First-principles data

1. Pu(SO4)(TeO3) (P21/c): r2SCAN+rVV10 nearest-neighbour S–O distance 1.46 angstrom, nearest-neighbour Te–O distance 1.86 angstrom, nearest-neighbour Pu–O distance 2.10 angstrom
2. Mn3O10Zn (P1, triclinic): r2SCAN+U+rVV10 O–O nearest-neighbor distance 1.20 angstrom, nearest-neighbour Mn–O distance 1.88 angstrom, nearest-neighbour Zn–O distance 1.88 angstrom
3. C8H12FeK2N12 (R-3, rhombohedral): r2SCAN+rVV10 nearest-neighbour N–H distance 1.01 angstrom, nearest-neighbour C–N distance 1.17 angstrom, nearest-neighbour Fe–C distance 1.89 angstrom, nearest-neighbour K–N distance 2.78 angstrom
4. AtBr4Na5 (C2/m, monoclinic): r2SCAN+rVV10 nearest-neighbour Na–Br distance 2.89 angstrom, nearest-neighbour Na–At distance 3.16 angstrom
5. Ba2InSnTe5 (Cmc21): r2SCAN+rVV10 nearest-neighbour In–Te distance 2.76 angstrom, nearest-neighbour Sn–Te distance 2.86 angstrom, nearest-neighbour Ba–Te distance 3.48 angstrom
6. Ba2N3V (Cmce, orthorhombic): r2SCAN nearest-neighbour V–N distance 1.76 angstrom, nearest-neighbour Ba–N distance 2.80 angstrom
7. Cl9HgMn2Rb3 (P-3m1, trigonal): r2SCAN+U+rVV10 nearest-neighbour Mn–Cl distance 2.51 angstrom, nearest-neighbour Hg–Cl distance 2.63 angstrom, nearest-neighbour Rb–Cl distance 3.59 angstrom
8. NaSc3Cl8 (R-3m): r2SCAN+rVV10 nearest-neighbour Sc–Cl distance 2.54 angstrom, nearest-neighbour Na–Cl distance 2.66 angstrom
9. Gd2B5 (P21/c): r2SCAN B–B nearest-neighbor distance 1.65 angstrom, nearest-neighbour Gd–B distance 2.63 angstrom
10. AlCu2Ni5 (I4/mmm, tetragonal): r2SCAN nearest-neighbour Ni–Al distance 2.47 angstrom, Ni–Ni nearest-neighbor distance 2.47 angstrom, nearest-neighbour Ni–Cu distance 2.49 angstrom
11. AcMoO8P2 (P-3, trigonal): r2SCAN+U nearest-neighbour P–O distance 1.54 angstrom, nearest-neighbour Mo–O distance 2.11 angstrom, nearest-neighbour Ac–O distance 2.75 angstrom
12. ordered W0.5Mo0.5Te2 (Cmm2, orthorhombic): r2SCAN+rVV10 nearest-neighbour Mo–Te distance 2.72 angstrom, nearest-neighbour W–Te distance 2.72 angstrom
13. FeRbS3Sc (Cmcm, orthorhombic): r2SCAN nearest-neighbour Fe–S distance 2.28 angstrom, nearest-neighbour Sc–S distance 2.61 angstrom, nearest-neighbour Rb–S distance 3.35 angstrom
14. Cs2SnICl3 (I4mm): r2SCAN+rVV10 nearest-neighbour Sn–Cl distance 2.70 angstrom, nearest-neighbour Sn–I distance 3.27 angstrom, nearest-neighbour Cs–Cl distance 3.57 angstrom
15. Au3C3Ta2V4 (C2/c, monoclinic): r2SCAN nearest-neighbour V–C distance 2.02 angstrom, nearest-neighbour Ta–C distance 2.14 angstrom, nearest-neighbour V–Au distance 2.82 angstrom
16. CuLi3O2 (Ibam, orthorhombic): r2SCAN nearest-neighbour Cu–O distance 1.85 angstrom, nearest-neighbour Li–O distance 1.96 angstrom
17. Au3In2Sb (Immm, orthorhombic): r2SCAN nearest-neighbour Au–In distance 2.82 angstrom, nearest-neighbour Au–Sb distance 2.84 angstrom
18. Pu2ClF6 (Immm): r2SCAN nearest-neighbour Pu–F distance 2.28 angstrom, nearest-neighbour Pu–Cl distance 2.70 angstrom
19. TlBaPS4 (P21/m): r2SCAN+rVV10 nearest-neighbour P–S distance 2.02 angstrom, nearest-neighbour Ba–S distance 3.12 angstrom, nearest-neighbour Tl–S distance 3.21 angstrom
20. Ca2Ge3InPt2 (Cm, monoclinic): r2SCAN nearest-neighbour Pt–Ge distance 2.57 angstrom, nearest-neighbour Pt–In distance 2.77 angstrom, nearest-neighbour Ca–Pt distance 2.92 angstrom
21. HgI4Sn2 (R-3m, rhombohedral): r2SCAN+rVV10 nearest-neighbour Sn–I distance 3.18 angstrom, nearest-neighbour Hg–I distance 3.84 angstrom
22. Al2MgO6Te (C2/c, monoclinic): r2SCAN nearest-neighbour Al–O distance 1.73 angstrom, nearest-neighbour Te–O distance 1.99 angstrom, nearest-neighbour Mg–O distance 2.01 angstrom
23. ZrNbW (Imma): r2SCAN W–W nearest-neighbor distance 2.71 angstrom, nearest-neighbour Nb–W distance 2.73 angstrom, nearest-neighbour Zr–Nb distance 3.19 angstrom
24. Al3LaPd (I-4m2, tetragonal): r2SCAN Al–Al nearest-neighbor distance 2.58 angstrom, nearest-neighbour Pd–Al distance 2.58 angstrom, nearest-neighbour La–Al distance 3.32 angstrom